{"compound": "two-atom system of uncharged Ni and Sr in free space", "system": "lowest state found, referenced to the free atoms", "method": "scalar-relativistic Hartree-Fock", "remark": "not checked against measurements", "pair potential V(r) at r = 0.6 Å [eV]": 962.7, "pair potential V(r) at r = 0.7 Å [eV]": 543.9, "pair potential V(r) at r = 0.8 Å [eV]": 304.5, "pair potential V(r) at r = 0.9 Å [eV]": 178.5, "pair potential V(r) at r = 1 Å [eV]": 109.3, "pair potential V(r) at r = 1.1 Å [eV]": 69.22}
{"compound": "molybdenum disilicide", "space_group": "I4/mmm, #139", "system": "free-standing (110) nanofilm (thickness 0.68 nm), 3 atomic planes, ordered array of 5.6 Cl adatoms per nm² on the upper surface, at 300 K, current flow in the [1-1-1] direction", "method": "PBEsol on rescaled r2SCAN geometries", "remark": "not checked against measurements", "ballistic conductance per unit width [G₀/nm]": 5.88, "ballistic Landauer conductance per cross-sectional area G/A [×10¹⁵ S/m²]": 0.672, "ballistic conductance per unit area normalised by its bulk value": 4.32, "CRTA conductivity divided by the bulk value at identical τ": 2.29, "ballistic conductance relative to the clean film along the same crystal direction": 1.10}
{"compound": "adsorbate-free (111) surface of CoSi2 with Si/Co/Si as its top three atomic layers", "system": "surface Co atom (bonded to 7 Si, and to B of the adsorbate; 0.5 Å below the adsorbate-free surface's top heavy atom) beside reacted BCl3 (split into BCl2 (on Co and Si) and Cl (on Co and Si)), θ = 0.91 nm⁻²", "method": "RPBE ΔSCF on r2SCAN+rVV10 geometries", "remark": "its lab check passed, but had no case like this; its calibration, in a metal, may not carry over; other products may be lower", "binding energy Eb of the cobalt 2p3/2 level with respect to the Fermi energy after calibration to one experimental line [eV]": 778.87}
{"compound": "gas-phase dissociative electron attachment e⁻ + GaCl2(dmp) → GaCl(dmp)⁻ + Cl", "system": "dmp: 3-dimethylaminopropyl", "method": "B2GP-PLYP-D3(BJ)//ωB97X-D3(BJ)", "remark": "not checked against measurements", "thermochemical threshold at 0 K [eV]": 3.45}
{"compound": "two-atom system of uncharged Xe and Lu in free space", "system": "lowest state found, referenced to the free atoms", "method": "scalar-relativistic Hartree-Fock", "remark": "not checked against measurements", "pair potential V(r) at r = 2.6 Å [eV]": 1.963, "pair potential V(r) at r = 2.8 Å [eV]": 1.243, "pair potential V(r) at r = 3 Å [eV]": 0.785, "pair potential V(r) at r = 3.25 Å [eV]": 0.463, "pair potential V(r) at r = 3.5 Å [eV]": 0.280, "pair potential V(r) at r = 3.75 Å [eV]": 0.167}
{"compound": "a-Si3N4 with 4.3 NH2/nm² and 4.3 NH/nm²", "system": "reaction NH2* + iPrOH → OiPr* + NH3 (iPrOH = isopropanol), 10 Pa gas pressure, 1.16 nm² cell", "method": "transition-state theory on optB88-vdW//r2SCAN+rVV10", "remark": "r2SCAN+rVV10 missed its lab check on sticking probabilities; its edge-sharing tetrahedra may be unusually reactive; one patch of a glass that a learned potential made; the slab has a lower form; with estimated vibrations", "log k (base 10, k in s⁻¹) for the surface reaction from the adsorbed state at 250 °C": -2.2}
{"compound": "indium antimonide", "system": "Te at the Sb position (Te_{Sb}), μi = μi(pure element) for every species", "method": "rev-vdW-DF2 with HSE06 band edges", "remark": "an unsure finite-size correction; not checked against measurements", "E_form (EF at midgap) [eV]": -0.49, "favored charge state for the Fermi level at the gap center [e]": 1}
{"compound": "a-HfO2 with OH coverage of 6.7 nm⁻²", "system": "C atom (bonded to 2 H, O and C; one of 4 alike) of intact adsorbed Si(OEt)4, θ = 0.84 nm⁻²", "method": "r2SCAN on r2SCAN+rVV10 geometries", "remark": "one small patch, and a learned potential made the glass; a bond of the surface opens", "Bader atomic charge q(C) in the electronic ground state [e]": 0.46, "q_Bader(C) with the core hole (hole charge included) [e]": -0.62, "increase in the adsorbate's Bader electron population with the core hole (an overestimate of the charge transfer)": 0.13, "spread of initial-state C 1s binding-energy shifts over like sites (maximum minus minimum) [eV]": 0.36}
{"compound": "amorphous 3:1:1 indium-gallium-zinc oxide", "system": "Zn atom (bonded to 4 O; 2.78 Å from the defect) (the lower in coupling of 2 such) at an O vacancy holding two H (charge 0; as two H on metals; the missing O was bonded to 1 In and 3 Zn; nearest metals Zn at 1.9 Å, Zn at 2.1 Å, In at 2.1 Å, Zn at 2.8 Å and Zn at 3.3 Å)", "method": "r²SCAN", "remark": "such values missed their lab check; a learned potential made the glass", "⁶⁷Zn NQCC (C_Q) [MHz]": -15.6, "asymmetry ηQ of the quadrupole coupling tensor": 0.26}
{"compound": "a-Ga-Zn-O (cation ratio Ga:Zn = 1:2)", "system": "Zn atom (bonded to 3 O and 1 H; to 5 O without the defect; 1.78 Å from the defect) at an O vacancy holding two H (charge 0; as two H on metals; the missing O was bonded to 2 Ga and 1 Zn; nearest metals Ga at 1.8 Å, Zn at 2.0 Å, Zn at 2.5 Å, Zn at 2.6 Å and Zn at 3.5 Å)", "method": "r²SCAN", "remark": "such values missed their lab check; a learned potential made the glass; includes a lasting rearrangement of the glass", "⁶⁷Zn NQCC (C_Q) [MHz]": 22.6, "asymmetry ηQ of the quadrupole coupling tensor": 0.66}
{"compound": "adsorbed Al(CH3)Cl2 on Al/Ni-terminated NiAl(110)", "method": "optB88-vdW//rev-vdW-DF2", "remark": "the same calculation in rev-vdW-DF2 missed its lab check on binding energies", "harmonic-oscillator adsorption free energy at 10 Pa, 200 °C [eV]": -0.28, "harmonic-oscillator adsorption free energy at 10 Pa, 300 °C [eV]": -0.01, "harmonic-oscillator adsorption free energy at 10 Pa, 400 °C [eV]": 0.24}
{"compound": "pristine TiN(100)", "system": "reaction [C4H9O3P]H* + Ru(EtCp)(dmpd) → [C4H9O3P]Ru(EtCp)* + Hdmpd (Ru(EtCp)(dmpd) = (2,4-dimethylpentadienyl)(ethylcyclopentadienyl)ruthenium) at a full inhibitor layer of butylphosphonic acid (bound by BuPO3H2 → PC4H10O3* + ½ H2; 5.6 per nm²), less one molecule per cell,, 10 Pa gas pressure, 1.78 nm² cell", "method": "transition-state theory on r2SCAN+rVV10", "remark": "not checked against measurements; from a constrained structure, not a true saddle; the final products' energy is unknown; with estimated vibrations", "log10 of the site-normalized net reaction rate in s⁻¹ at 150 °C, with competing channels neglected": -44.0, "log10 of the site-normalized net reaction rate in s⁻¹ at 250 °C, with competing channels neglected": -35.9, "log10 of the site-normalized net reaction rate in s⁻¹ at 350 °C, with competing channels neglected": -30.3}
{"compound": "Cl at the [1-10]-tilt Σ3 (111) symmetric grain boundary in bcc Mo", "system": "substitutional at Mo site, 5.82 solute atoms/nm²", "method": "r2SCAN + Landauer transport", "remark": "this method missed its lab check on pure metals' clean boundaries; the solute changed the boundary's structure; may not be converged", "RA_doped − RA_clean [fΩ m²]": 0.525, "specific resistance [fΩ m²]": 1.31, "⟨R⟩, average electron reflection probability [%]": 61.4, "Landauer conductance per unit area [×10¹⁵ S/m²]": 0.4678}
{"compound": "hydroxylated hexagonal La2O3(0001), with 10.0 OH per nm²", "system": "band of the O-H stretch of weakly hydrogen-bonded OH bonded to three La (one mode per cell), 1.2 nm² cell", "method": "GGA-PBEsol", "remark": "such values missed their lab check in r2SCAN+rVV10; one of several forms of this termination", "harmonic wavenumber [cm⁻¹]": 3501}
{"compound": "amorphous Si44O66 (SiOₓ, x = 1.5)", "system": "one H2O molecule, at the transition state in the bottleneck of one simulation cell, within a ring of 7 Si and 5 O, centered 2.29 Å from the nearest atom of the unperturbed glass, shortest contact H···O 1.67 Å", "method": "r2SCAN+rVV10", "remark": "the glass is a bond-switching model", "net Bader charge on the molecule [e]": -0.01, "length of the molecule's longest bond [angstrom]": 0.971, "greatest distance moved by any atom of the glass [angstrom]": 0.38, "strain energy stored in the glass [eV]": 0.43}
{"compound": "short-circuited WN(0001)/Pca2_1-HfO2(001)/WN(0001) heterostructure with each electrode terminated by its N plane", "system": "monodomain ferroelectric 8 cation layers thick, NiAs-phase WN strained to be commensurate with it, sharp interfaces, zero of polarization at cubic fluorite", "method": "r2SCAN+rVV10", "remark": "not checked against measurements; the electrode is strained by up to 6.7%; an electrode reconstructed", "through-thickness electric field in the film (positive along P, negative against it) [MV/cm]": 15.0}
{"compound": "amorphous 1:3:2 indium-gallium-zinc oxide", "system": "O atom (bonded to 1 Ga and 3 Zn; to 1 Ga and 2 Zn without the defect; 3.43 Å from the defect) at an O vacancy (charge +2; the missing O was bonded to 1 In, 1 Ga and 1 Zn; nearest metals Zn at 2.4 Å, In at 2.5 Å, Ga at 2.8 Å, Zn at 3.1 Å and Zn at 3.3 Å)", "method": "LAK on r2SCAN geometries", "remark": "such values missed their lab check; a learned potential made the glass", "¹⁷O NMR quadrupolar coupling parameter C_Q [MHz]": -2.46}
{"compound": "*AlH → *Al + *H on the mixed Al/Ir-terminated IrAl(110) surface", "method": "rev-vdW-DF2", "remark": "this method missed its lab check; an earlier saddle may be higher; only an estimate, as no saddle converged", "activation barrier relative to the adsorbed reactant [eV]": 0.35}
{"compound": "bare tetragonal SrTiO3(001), SrO-ended", "system": "etch step HCl(g) → Cl (on 2 Sr) + H (on 1 O) (HCl splitting its H-Cl bond, starting over Sr and O), 1.21 nm² cell", "method": "rev-vdW-DF2//r2SCAN+rVV10", "remark": "not checked against measurements", "reaction energy with the separated reactants as the zero of energy [eV]": -2.48}
{"compound": "33° (-1 -4 5 14)/(-1 -5 6 13) asymmetric GB in hcp Ru", "method": "RPBE", "remark": "not checked against measurements", "GB energy [J m-2]": 2.04}
{"compound": "glassy AlN", "system": "reaction Al-N + NH3 → Al-NH2 + H-N of one molecule with one Al-N bond, at one 2.06 Å bond picked as typical, with the attacked Al bonded to 4 N, and the leaving N to 5 Al at angles of 90°, 96°, 110° and 154° to the bond", "method": "r2SCAN+rVV10", "remark": "a learned potential made the glass; other bonds change too; the molecule falls apart with no barrier; includes a lasting rearrangement of the glass", "ΔZPE of reaction (vs. free molecule + bare glass) [eV]": 0.24}
{"compound": "gas-phase ion-pair formation e⁻ + Si(NMe2)2(OMe) → Si(NMe2)2⁺ + OCH3⁻ + e⁻", "method": "ωB97M-V//ωB97X-D3(BJ)", "remark": "not checked against measurements", "thermochemical threshold at 0 K [eV]": 8.83}
{"compound": "sinoite (disilicon dinitride oxide)", "system": "O vacancy (V_{O}), charge -1, spin 1/2, about C1 symmetry, nucleus: N with 3 Si at 1.72 to 1.79 Å, 1.79 Å from the atom with the most spin", "method": "HSE", "¹⁴N HFC principal value Aii (lowest in magnitude) [MHz]": 17.1, "intermediate-magnitude principal value of the ¹⁴N hyperfine tensor [MHz]": 17.3, "largest-magnitude principal component of the nitrogen-14 hyperfine interaction [MHz]": 19.1, "core-polarization contribution to the ¹⁴N isotropic hyperfine coupling constant [MHz]": 0.04}
{"compound": "wurtzite beryllium oxide", "system": "N at the O position (N_{O}), neutral charge state, 1 unpaired electron, defect concentration 1 × 10²⁰ cm⁻³, T = 300 K, RTA", "method": "HSE06 (partly with r2SCAN force constants) + T-matrix and Boltzmann transport", "remark": "the same calculation in r2SCAN missed its lab check; leaves out scattering by the defect's spin or reorientation", "phonon frequency at 50% thermal conductivity accumulation [THz]": 10, "phonon mean free path (MFP) at which cumulative κ reaches 50% of the total [nm]": 61}